DFT results

| Crystal | Method | Remark | Adsorption energy relative to the free atom (negative = bound) [eV] |
|---|---|---|---|
| single Mo adatom on a 1-ML pseudomorphic W overlayer on Ta(110) | GGA-PBEsol | the same calculation in r2SCAN+rVV10 missed its lab check on metal adatoms; the added element's arrangement is assumed | -6.200 |
| a single Cu adatom on monolayer WSe2 | r²SCAN+rVV10 | this method missed its lab check on metal adatoms | -1.320 |